Simulation summary

GdFeO3-type TbVO3 | r2SCAN+U (remark: 4f levels left out) | volumetric swelling on lithium uptake 13.2 % | mean lithium intercalation potential -0.02 V | energy of the Li-filled structure relative to competing phases 173 meV atom⁻¹ | lithium atoms accommodated per host formula unit 1 | average binding energy per Li atom in the voids -0.02 eV
Ti3Pd7 (Pmmm) | r²SCAN | magnetic moment per atom 0.00 μ_B/atom
OsSbS (P21/c) | r²SCAN | shear modulus G 108 GPa | Young's modulus 265 GPa
AgPS (Pnma) | r2SCAN+rVV10 | formation energy from the elements -0.15 eV/atom
Y2Si4CN6 (P21/c), site: Y2 | r2SCAN+U ΔSCF | Ce³⁺ Stokes shift 0.48 eV
BaRuGa3 (Pm-3m) | r²SCAN | density 6.58 g/cm3 | formation energy with respect to competing phases -52 meV atom⁻¹ | crystal binding energy relative to isolated atoms 3.90 eV/atom | Fermi-level density of states 0.56 per eV per atom
MgAs4 (P41212), (103) surface | r2SCAN+rVV10 (remark: about 0.5 eV less on a face of like energy) | χ (semilocal DFT) 4.14 eV | depth of the valence band maximum below the vacuum level in semilocal DFT 5.22 eV
Nd3B2N4 (Immm) | GGA-PBEsol | shear modulus G 96 GPa | Young's modulus 240 GPa
tin disulfide (Fd-3m), point defect Li_i | the study of a defect (r2SCAN, against HSE06's band edges) | defect formation energy (DFE) with E_F at the center of the band gap, under defect-favoring growth conditions -0.78 eV | ΔE_f of the interstitial (E_F at mid-gap, μ of the pure element) -2.94 eV
SrMg8Al4 (I4/mmm) | r²SCAN | calculated bandgap 0.00 eV
Mg2Sn2(SO4)5(SeO4) (P1) | r2SCANh | magnetic moment per atom 0.00 μ_B/atom
Ti5Ga4 (P63/mcm) | r²SCAN (remark: the magnetic order is undecided) | maximum local moment m_max 0.65 μB | J_s 0.20 T | magnitude of the spin polarization at the Fermi level 0.00 % | energy of the lowest non-ferromagnetic order relative to the ferromagnetic state 1 meV per magnetic atom
SrCu6Si2 (P4/mmm), (113) surface | r²SCAN | work function φ 3.80 eV
K2TiO3 (Cmcm), (111) surface | r2SCAN+rVV10 | E_surf 0.69 J/m²
LaYO2(O2) (Cm), (010) surface | the study of adsorption in HSE06 (starting from r2SCAN's structures) | OH adsorption energy (HSE06) 0.90 eV
Ba2Fe6O11 (Pnnm) | r²SCAN | maximum local moment m_max 3.87 μB | J_s 0.00 T | energy of the lowest non-ferromagnetic order relative to the ferromagnetic state -357 meV per magnetic atom
K3As2Te4 (C2/c), (021) surface | r²SCAN | work function φ 4.53 eV
ZrMnGe (Pnma), (101) surface | the study of a molecule's splitting in DFT (r2SCAN, on a path from the gas that only a learned potential relaxed) (remark: on (101)) | r2SCAN H2(g) dissociative chemisorption barrier 0 eV
CuZn2GaTe4 (I-42m), (110) surface | HSE06, as a correction to r2SCAN+rVV10 | IP_HSE06 5.36 eV | electron affinity χ calculated with HSE06 3.59 eV
TlLaP2S6 (P21/c) | HSE | calculated bandgap 3.56 eV
ordered Ta0.75Nb0.25 (Fm-3m) | r²SCAN | magnetic moment per atom 0.00 μ_B/atom
ZrAsSe (P4/nmm), (001) surface | r2SCAN+rVV10 | work function φ 4.55 eV
HgSnSbAs (Cc) | r2SCAN+rVV10 | shear modulus G 22 GPa | Young's modulus 58 GPa
ordered GaSb0.25As0.75 (P-43m) | HSE06 with spin-orbit coupling | difference between the direct and fundamental band gaps (HSE06+SOC) 0.00 eV | spin–orbit lowering of the HSE06 gap E_g 0.16 eV